Task: estimate the HSE06 result for the C_O-B_Si complex in alpha-quartz SiO2 (P3_221) (charge -1, spin 1, about C1 symmetry, nucleus: O with 2 Si at 1.60 to 1.63 Å, 2.78 Å from the atom with the most spin).
Answer: smallest-magnitude principal value of the ¹⁷O hyperfine tensor -11.5 MHz, intermediate-magnitude principal value of the ¹⁷O hyperfine tensor -12.4 MHz, ¹⁷O principal hyperfine coupling constant (largest in magnitude) -17.5 MHz and core-polarization contribution to the ¹⁷O isotropic hyperfine coupling constant 1.44 MHz

Q: What does HSE06 give for a vacancy of O in α-Al2O3 (R-3c) (charge -1, spin 1/2, about C1 symmetry, nucleus: O with 4 Al at 1.82 to 1.97 Å, 1.89 Å from the atom with the most spin) (remark: this charge is never the stable one)?
A: The smallest-magnitude principal value of the ¹⁷O hyperfine tensor is -52.9 MHz, the intermediate-magnitude principal value of the ¹⁷O hyperfine tensor is -53.0 MHz, the ¹⁷O principal hyperfine coupling constant (largest in magnitude) is -68.3 MHz and the core-polarization contribution to the ¹⁷O isotropic hyperfine coupling constant is 3.10 MHz.

Q: What does HSE06 give for the O_i-Al_Ga complex in indium gallium zinc oxide InGaZnO4 (P2/m) (Ga and Zn ordered in rows, charge +1, spin 1/2, about Cs symmetry, nucleus: O with 1 O at 1.31 Å, 1 Al at 1.95 Å and 1 In at 2.36 Å, part of the defect and with the most spin)?
A: The smallest-magnitude principal value of the ¹⁷O hyperfine tensor is 41.1 MHz, the intermediate-magnitude principal value of the ¹⁷O hyperfine tensor is 43.8 MHz, the ¹⁷O principal hyperfine coupling constant (largest in magnitude) is -210 MHz and the core-polarization contribution to the ¹⁷O isotropic hyperfine coupling constant is 69.5 MHz.

Task: estimate the HSE06 result for Mn_Hf in monoclinic HfO2 (P2_1/c) (charge +1, spin 2, about C1 symmetry, nucleus: O with 1 Mn at 1.93 Å and 2 Hf at 2.14 to 2.24 Å, 1.93 Å from the atom with the most spin) (remark: the ground state is unsure).
Answer: smallest-magnitude principal value of the ¹⁷O hyperfine tensor -2.37 MHz, intermediate-magnitude principal value of the ¹⁷O hyperfine tensor -7.91 MHz, ¹⁷O principal hyperfine coupling constant (largest in magnitude) 8.09 MHz and core-polarization contribution to the ¹⁷O isotropic hyperfine coupling constant 1.39 MHz

Task: estimate the HSE06 result for La_Zr in monoclinic ZrO2 (P2_1/c) (charge +1, spin 1, about C1 symmetry, nucleus: O with 1 O at 2.11 Å and 4 Zr at 2.22 to 2.45 Å, 2.11 Å from the atom with the most spin) (remark: a lower, rearranged state exists).
Answer: smallest-magnitude principal value of the ¹⁷O hyperfine tensor -0.12 MHz, intermediate-magnitude principal value of the ¹⁷O hyperfine tensor 0.29 MHz, ¹⁷O principal hyperfine coupling constant (largest in magnitude) -109 MHz and core-polarization contribution to the ¹⁷O isotropic hyperfine coupling constant 31.3 MHz